DFT results

Crystal	System	Functional	Remark	Valence band maximum below the vacuum level [eV]
SnPtSe4	2D sheet	revPBE	-	5.43
PtS2	sheet	HSE	-	7.06
SnBrI	2D sheet	GGA-PBE	doubtful	6.43
LiO4Br	2D sheet, constrained to the LiO4I lattice	PBE0@PBE	-	10.00
AlCl3	sheet, +2% biaxial strain in its plane	GGA-PBE	-	8.05
aluminum oxychloride (AlOCl)	2D sheet	WC	-	7.69
ZrSSe	2D sheet, constrained to the PtSSe lattice	HSE	doubtful	6.04
WTe2	sheet, +3% uniaxial strain along a shortest lattice vector, other dimensions held	SCAN	-	4.89
ZrPtS2Se2	2D sheet, +3% in-plane uniaxial strain perpendicular to the shortest lattice vector	revPBE	doubtful	5.30
molybdenum disulfide (MoS2)	2D sheet	revPBE	-	5.74
zirconium disulfide (ZrS2)	2D sheet, constrained to the SnS2 lattice	HSE06@PBE	-	6.90
GeCrTe3	2D sheet, +2% in-plane biaxial strain	r²SCAN	-	5.45
indium monosulfide (InS)	2D sheet	PBEsol+D3(BJ)	-	6.47
Bi4S3Te3	2D sheet	GGA-PBEsol	-	5.47
WSSe	2D sheet, uniaxial strain of -0.75% parallel to the shortest primitive vector	WC	doubtful	5.03
GST124 (GeSb2Te4)	2D sheet, +3% in-plane biaxial strain	HSE	doubtful: the step to a band edge, which was taken from another method's bands, may not hold here	5.00
chromium(III) oxychloride (CrOCl)	2D sheet	HSE	-	7.57
CaH2O2	2D sheet, constrained to the CdH2O2 lattice	HSE	-	6.01
GeSe	sheet, on the lattice of GeS	HSEsol	-	3.72
YSbS3	2D sheet	GGA-PBE	-	6.16
BiSbS3	2D sheet, +1.5% in-plane uniaxial strain perpendicular to the shortest lattice vector, other dimensions fixed	GGA-PBEsol	doubtful	6.06
PbCdBr4	2D sheet, +1% in-plane biaxial strain	WC	-	6.75
GeSSe	2D sheet, constrained to the SnSSe lattice	GGA-PBEsol	doubtful	6.31
tin dioxide (SnO2)	2D sheet	PBE0@PBE	-	10.08
Bi3SbSe6	2D sheet	r²SCAN	doubtful	5.96
GeBiSbTe4	2D sheet	MS2	doubtful	5.18
GeBi2Te4	2D sheet	r²SCAN	-	5.36
indium(I) iodide (InI)	2D sheet	DFT-LDA	-	4.82
Sb2SeTe2	2D sheet, uniaxial strain of +0.75% parallel to the shortest primitive vector	GGA-PBEsol	doubtful	4.95
MoSeTe	sheet, +1.5% uniaxial strain along a shortest lattice vector	HSE06@PBE	doubtful	4.93
HfSSe	sheet	GGA-PBEsol	-	5.67
CrMoO6	2D sheet, -0.5% in-plane biaxial strain	HSE	doubtful	9.77